WGeO4 (Pnna) / r²SCAN / electron effective mass m* 1.96 mₑ
hexagonal boron nitride, -0.8% uniaxial strain along [1-100] / r²SCAN / electron effective mass m* 0.55 mₑ
lisitsynite (KBSi<sub>2</sub>O<sub>6</sub>), at 1.5 GPa / GGA-PBEsol / electron effective mass m* 0.52 mₑ
ordered Ba<sub>0.5</sub>Ca<sub>0.5</sub>HfO<sub>3</sub> (P4/mmm) / LDA / electron effective mass m* 0.45 mₑ
Fe<sub>2</sub>BiAlO<sub>6</sub> (R3), +0.75% uniaxial strain along [0001] / SCAN / electron effective mass m* 1.74 mₑ
AgRbO (I4/mmm) / GGA-PBE / electron effective mass m* 0.55 mₑ
ordered Na<sub>0.4</sub>Li<sub>0.6</sub>F (I4/mmm), -1.5% biaxial strain in the (001) plane / PW91 / electron effective mass m* 0.81 mₑ
Hf<sub>2</sub>PbBaO<sub>6</sub> (P4/mmm) / GGA-PBEsol (remark: doubtful) / electron effective mass m* 0.82 mₑ
ordered In<sub>0.5</sub>Al<sub>0.5</sub>P<sub>0.5</sub>As<sub>0.5</sub> (Pm), +1.5% uniaxial strain along [010] / GGA-PBEsol / electron effective mass m* 0.09 mₑ
PbCsBrCl<sub>2</sub> perovskite (P4/mmm), -2% biaxial strain in the (100) plane / LDA / electron effective mass m* 0.15 mₑ
ordered SnS<sub>0.5</sub>Se<sub>1.5</sub> (P-3m1), +0.5% biaxial strain in the (0001) plane / PBE+D3 / electron effective mass m* 0.32 mₑ
TiSc<sub>2</sub>ZnO<sub>6</sub> (R3) / LDA / electron effective mass m* 1.81 mₑ